First-principles data

Calculations on an O atom (neighbours In at 2.08 Å (which has 5 O), In at 2.15 Å (6 O), In at 2.15 Å (6 O); 3.3 Å from the defect) at an O vacancy holding one H (charge +1; as H on metal; the missing O was bonded to 3 In; nearest metals In at 2.3 Å, In at 2.7 Å, In at 2.8 Å, In at 2.8 Å and In at 3.6 Å) in amorphous In2O3 with LAK ΔSCF on r2SCAN geometries (remark: not checked against measurements; a learned potential made the glass; without the cell's charged background, about 0.2 eV higher per unit of positive charge) yield an O 1s core-level binding energy shift relative to the O average in the defect-free film of -0.38 eV. Calculations on I2 on Si-terminated tetragonal MoSi2(112) with rev-vdW-DF2 (remark: this method missed its lab check) yield an adsorption energy (negative values indicate binding) of -1.27 eV and a formation energy relative to HI(g) and H2(g) of -1.25 eV. Calculations on SiMe3F adsorbed on bare Mo(110) (coverage 0.89 per nm², reacted: split into SiC2H6F (on Mo) and CH3 (on Mo), 1 Si-C bond opened) with vdW-DF2 (remark: the same calculation in r2SCAN+rVV10 missed its lab check; other products may be lower) yield a reactive adsorption energy E_ads vs. gas-phase adsorbate (more negative = stronger binding) of -0.12 eV. With a collision-limit estimate on PBE0-D3(BJ), we obtain for the gas-phase reaction HfCl3(OH) → HfCl3 + OH (remark: not checked against measurements) a log10 of the upper-bound first-order rate constant (s⁻¹) in the high-pressure limit at 200 °C of -42.2, a log10 of the upper-bound first-order rate constant (s⁻¹) in the high-pressure limit at 300 °C of -31.9 and a log10 of the upper-bound first-order rate constant (s⁻¹) in the high-pressure limit at 400 °C of -24.7. With r2SCAN+rVV10, we obtain for AlN(10-10), with one OH on each top Al and one H on each top N, after replacing 6.5 OH per nm² by Cl (cell area 0.93 nm²) (remark: from a provisional projection; the starting surface has a lower form) a ⟨ICOHP⟩ of Cl–Al bonds, added Cl bound to 1 Al of -7.44 eV and an ICOBI_avg (Cl–Al) for added Cl with 1 Cl–Al bonds of 0.86. Calculations on silicon-site arsenic in hafnon (hafnium orthosilicate) with r2SCAN with HSE06 band edges (remark: this method missed its lab check on levels) yield a zero-phonon energy for hole capture at a centre of charge -1 of 4.07 eV, a relaxation energy E_rel (hole capture, initial charge -1) of 1.41 eV, a ⟨ħω⟩ (h⁺ capture, initial q = -1) of 66 meV, a lower limit of the Huang-Rhys parameter for hole capture at q = -1 of 21.5, a classical barrier for nonradiative hole capture in charge state -1 of 1.25 eV and a PL FWHM (300 K, hole capture, initial charge -1) of 0.78 eV. Calculations on a C atom (bonded to 3 H and O) of intact adsorbed MeOH on clean (110) surface of InP (adsorbed at a surface density of 0.68 × 10¹⁴ per cm²) with r2SCAN on r2SCAN+rVV10 geometries yield a ground-state partial charge on C from Bader analysis of 0.43 e, a C Bader charge (core-hole state, incl. hole charge) of -0.60 e and an increase in the adsorbate's Bader electron population with the core hole (an overestimate of the charge transfer) of 0.19. With r2SCAN, we obtain for As substituting for Si at the (211) twin boundary in C11b WSi2 (solute swapped for a Si atom 1.2 Å from the plane of the boundary, one per 0.85 nm² of boundary area) (remark: not checked against measurements) an E_seg relative to a substitutional site in bulk WSi2 (negative if bound) of -0.55 eV. With ωB97M-V without VV10//ωB97X-D3(BJ), we obtain for gaseous ZrCl3(SMe) (name: trichloro(methanethiolato)zirconium) a dipole moment of 2.19 D. With ωB97X-D3(BJ), we obtain for gaseous Sb(NH2)2⁺ (singlet, cation of: diamidoantimony) a zero point energy (ZPE) of 1.414 eV, a min. harmonic vib. freq. of 241 cm-1 and an ω_max (harmonic) of 3679 cm-1. Calculations on an isolated system of one neutral gallium atom and one neutral lead atom (lowest electronic state found, relative to the separated-atom limit) with scalar-relativistic ωB97M-V (remark: not checked against measurements; lacks spin-orbit coupling, which matters here) yield a pair potential V(r) at r = 1.1 Å of 134.5 eV, a pair potential V(r) at r = 1.2 Å of 85.05 eV, a pair potential V(r) at r = 1.3 Å of 54.37 eV, a pair potential V(r) at r = 1.4 Å of 34.96 eV, a pair potential V(r) at r = 1.5 Å of 22.48 eV and a pair potential V(r) at r = 1.6 Å of 14.33 eV. With ωB97M-V/C-PCM//B3LYP-D4, we obtain for ethylenediamine-assisted hydrolysis of the Si–N bond in the silicon nitride cluster model Si(OH)3-N(SiH3)2 in aqueous solution (1 M etchant, 3 more waters treated explicitly, associative channel) (remark: this method missed its lab check) a Gibbs free energy of the reactant complex relative to the separated reactants at 25 °C of 7.6 kJ mol⁻¹, a Gibbs energy of activation for TS1 measured from the separated reactants (Si-O formation and H transfer, 25 °C) of 53.4 kJ mol⁻¹, a Gibbs free energy at 25 °C of adduct intermediate Int1 referenced to the infinitely separated reactants of 30.8 kJ mol⁻¹, a Gibbs free energy of the second transition state (H transfer) relative to the separated reactants at 25 °C of 60.4 kJ mol⁻¹, a second-intermediate free energy referenced to the free reactants (adduct, 25 °C) of 48.0 kJ mol⁻¹ and a free energy of the product complex with respect to the isolated reactants at 25 °C of -19.8 kJ mol⁻¹. Calculations on rutile-type TiO2 with 1 Al and 1 V substituted on the Ti sublattice per 8-formula-unit cell (most stable configuration found, cell and ions fully relaxed, P1 symmetry, ideal rutile axes (a ≤ b)) with r2SCAN+rVV10 (remark: not checked against measurements; undoped rutile TiO2 comes out much too soft; includes local shifts around the defects) yield an average polar shift of Ti in the a direction of 0.015 Å, a mean Ti polar displacement ⟨u_b⟩ of 0.016 Å and a mean Ti polar displacement along the c axis of 0.033 Å. With LDA, we obtain for polar orthorhombic (Pca21) Hf0.5Zr0.5O2 with Y on 12.5% of the cation sites, Ti on 6.25% of the cation sites and compensating vacancies on 3.12% of the O sites (stress-free, one quasi-random Hf13Zr13Y4Ti2O62 cell, single domain, axis 1 the long one and 3 along the polarization as counted from fluorite) (remark: not checked against measurements; the polar phase is strongly distorted) a piezoelectric modulus d33 of -1.5 pm/V, a piezoelectric modulus d31 of 0.2 pm/V, a piezoelectric modulus d32 of -1.2 pm/V, a piezoelectric modulus d15 of 0.0 pm/V, a piezoelectric modulus d24 of 11.4 pm/V and a d33,f piezo coefficient of a clamped thin film (c-axis direction) of -1.91 pm/V. With RPBE, we obtain for an interstitial O solute at the [001] Σ5 (210) symmetric tilt grain boundary in L1₂-structured Al3Sc (1 solute atom per 1.12 nm²) (remark: not checked against measurements) a ground-state-site segregation energy from an interstitial site in bulk Al3Sc (negative if energetically favourable) of -0.65 eV. With r2SCAN, we obtain for a Ga atom (bonded to 4 O; 3.41 Å from the defect) at an O vacancy (charge 0; the missing O was bonded to 1 In and 2 Ga; nearest metals Ga at 1.3 Å, Ga at 1.7 Å, In at 2.5 Å, Ga at 3.1 Å and Ga at 3.4 Å) in amorphous In-Ga-Zn oxide (In:Ga:Zn = 1:4:1) (remark: such values missed their lab check; a learned potential made the glass) a ⁷¹Ga quadrupolar coupling constant C_Q of 15.3 MHz and an asymmetry parameter η of the electric field gradient tensor of 0.48. With one-shot HSE06 on r2SCAN+rVV10 orbitals and geometries, we obtain for a (11-20)-cut slab of B4 (wurtzite, P63mc) GaN with 7 cationic layers and vacuum on both sides (pristine surface) (remark: not checked against measurements; the k-mesh can miss a band edge) a χ (bulk CBM, two-surface average) of 3.51 eV. Calculations on the splitting of the silicon model compound Si(OH)3-SiH3 at the Si-Si bond by the HF2⁻ anion in water (1 M etchant, 3 more waters treated explicitly, associative channel) with DLPNO-CCSD(T)/CBS//B3LYP-D4 plus ωB97M-V/SMD solvation (remark: this method missed its lab check; the change with temperature is unreliable) yield a log10(k_Eyring/s⁻¹) per bond at 80 °C with 1 mol/L etchant of 3.0. With HISS, we obtain for N-on-O substitutional defect near the amorphous HfO2/amorphous In3GaZn2O8 heterointerface (in the amorphous In3GaZn2O8, 6.4 Å away from interface 1) (remark: one site in one model; the glass itself may hold the carrier; includes a wider rearrangement of the stack; the same calculation in HSE06 missed its lab check) a (+2/0) charge transition level above the VBM of amorphous In3GaZn2O8 of 2.48 eV and a (+2/-1) charge transition level above the VBM of amorphous In3GaZn2O8 of 2.45 eV. Calculations on an O atom (neighbours Ga at 1.87 Å (which has 4 O), Ga at 1.90 Å (4 O), Ga at 2.13 Å (4 O); 2.45 Å from the defect) at an O vacancy (charge +1; the missing O was bonded to 3 Ga; nearest metals Ga at 1.8 Å, Ga at 1.9 Å, Ga at 2.6 Å, Ga at 3.1 Å and Ga at 3.5 Å) in non-crystalline Ga2O3 with r2SCAN (remark: a learned potential made the glass; this form is never the stable one in HSE06) yield an atomic s spin population ρ_s in the PAW sphere of 0.012 electrons and a n_p↑ − n_p↓ within the atomic PAW sphere of 0.048 electrons. With r2SCAN + defect scattering theory, we obtain for antisite tantalum on the silicon sublattice in tantalum disilicide (TaSi2) (P6222, no. 180) (remark: not checked against measurements) a Δρ_0,avg/c in the dilute limit of 53.3 μΩ cm per at.%, a specific residual resistivity along the a axis (dilute limit) of 60.1 μΩ cm per at.% and a residual resistivity increase per at.% of defects along [001], dilute limit of 39.8 μΩ cm per at.%. Calculations on the band of the N-H stretch of hydrogen-bonded NH bonded to two Si (mixed with the antisymmetric C-H stretch of CH2 bonded to C and Si; the lower in wavenumber of 2 such; 2 modes per cell) at the reacting site after the step N-H* + Si(nPr)Cl3 → N-Si(nPr)Cl2* + HCl on NH2/NH-terminated β-Si3N4(0001) (6.0 NH2 nm⁻², 6.0 NH nm⁻²) (simulation cell of 1.5 nm²) with PBEsol (remark: the product may have lower forms) yield an average length of the bonds undergoing the stretching vibration of 1.061 Å. With r2SCAN on HSE06 geometries, we obtain for nickel at an interstitial site in monoclinic hafnia (charge +3, spin 1/2, about C1 symmetry, nucleus: O with 1 Ni at 1.83 Å and 3 Hf at 2.18 to 2.22 Å, 1.83 Å from the atom with the most spin, the lower in isotropic coupling's size of 2 such) an oxygen-17 quadrupole coupling constant (QCC) of -6.01 MHz and a spin-up minus spin-down electron count in the atom's Voronoi cell of -0.013 electrons. Calculations on OH on O/Ir(111) at an O precoverage of 5.8 atoms/nm² (A = 1.03 nm²) with r2SCAN+rVV10//rev-vdW-DF2 (remark: the same calculation in rev-vdW-DF2 missed its lab check on clean surfaces) yield a formation energy relative to H2O(g) and H2(g) of 0.10 eV and a change in adsorption energy relative to the clean surface (positive = weaker binding) of 0.00 eV. With r2SCAN on r2SCAN+rVV10 geometries, we obtain for an F atom (bonded to Si; one of 2 alike) of intact adsorbed SiF2 on clean Si(100)-p(2×2) surface with asymmetric dimers (adsorbed at a surface density of 0.85 × 10¹⁴ per cm²) a ground-state partial charge on F from Bader analysis of -0.85 e, a F Bader charge (core-hole state, incl. hole charge) of -0.05 e, an increase in the adsorbate's Bader electron population with the core hole (an overestimate of the charge transfer) of 0.78 and an initial-state F 1s CLS range over like atoms (max − min) of 0.09 eV. With r2SCAN, we obtain for an In atom (bonded to 6 O; 3.88 Å from the defect) at interstitial H (charge -1; as H on metal; nearest metals Zn at 1.8 Å, In at 1.9 Å, Zn at 2.0 Å, Zn at 3.0 Å and In at 3.1 Å) in amorphous In-Zn oxide (In:Zn = 1:1) (remark: such values missed their lab check, which had only other elements; a learned potential made the glass; it may ionize in a larger cell; usually not the lowest form at this charge) a C_Q(¹¹⁵In) of -123 MHz and an asymmetry parameter η of the electric field gradient tensor of 0.89. Calculations on Σ3 [1-10]((22-1)/(001)) asymmetric tilt GB of fcc Cu with RPBE (remark: not checked against measurements) yield a separation work of 2.02 J/m². With transition-state theory on optB88-vdW//r2SCAN+rVV10, we obtain for the reaction Mo(MeCp)(CO)2(NO) → Mo(MeCp)(CO)2(NO)* (between the inhibitors; Mo(MeCp)(CO)2(NO) = dicarbonyl(methylcyclopentadienyl)(nitrosyl)molybdenum) at a full inhibitor layer of bis(dimethylamino)dimethylsilane (bound by SiMe2(NMe2)2 → SiC4H12N* + C2H6N*; 1.1 per nm²) on bare TiN(100) slab (1.78 nm² surface unit cell, gas-phase pressure of 10 Pa) (remark: not checked against measurements; from a constrained structure, not a true saddle; its electronic state is in doubt; the top may be a constrained point on the way into the layer; with estimated vibrations) a log10 of the net turnover frequency in s⁻¹ at 150 °C, neglecting competing reactions of -0.4, a log10 of the net turnover frequency in s⁻¹ at 250 °C, neglecting competing reactions of -0.7 and a log10 of the net turnover frequency in s⁻¹ at 350 °C, neglecting competing reactions of -1.2. With ωB97M-V//ωB97X-D3(BJ), we obtain for the gas-phase ion-pair formation e⁻ + Fe(CO)3(CNMe) → Fe(CO)2(CNMe)⁻ + CO⁺ + e⁻ (CNMe: methyl isocyanide) (remark: not checked against measurements; the double hybrid and the other functionals disagree; a ground state's spin is unsure; spin-contaminated) a thermochemical onset at 0 K of 14.51 eV. Calculations on an N atom (in C4H11NSi; bonded to 2 C and Si; accepting an H bond from O) of the adsorbed product of the step O-SiH2(NEt2)* + H → O-SiH(NEt2)* + H2 (earlier: SiH2(NEt2)2 binds at O-H and loses NEt2 as HNEt2) on α-cristobalite SiO2(101) with 4.9 single silanols per nm² (coverage 0.61 per nm²) with PBEsol ΔSCF on r2SCAN+rVV10 geometries (remark: not checked against measurements; the product may have lower forms) yield a core-level N 1s binding-energy shift (relative to N bonded to 2 C and Si in gaseous SiH2(NEt2)2) of 0.82 eV. With r2SCAN+rVV10, we obtain for ZnMe2 adsorbed on bare α-Al2O3(0001) (coverage 0.73 per nm², intact) (remark: at best metastable, as a reacted form is lower in r2SCAN+rVV10) a Bader net charge on the adsorbed molecule or its fragments of 0.04 e and a shift in the local vacuum level above the surface upon adsorption of -0.78 eV. Calculations on gaseous C2F5CH=CH2 (name: 3,3,4,4,4-pentafluoro-1-butene) with binary-encounter-Bethe (BEB) theory on Hartree-Fock orbitals with an ωB97M-V threshold (remark: not checked against measurements) yield a σ_ion (total, electron impact, 100 eV) of 11.2 Å², a σ_ion (total, electron impact, 200 eV) of 10.2 Å², a σ_ion (total, electron impact, 500 eV) of 6.67 Å² and a σ_ion (total, electron impact, 1000 eV) of 4.24 Å².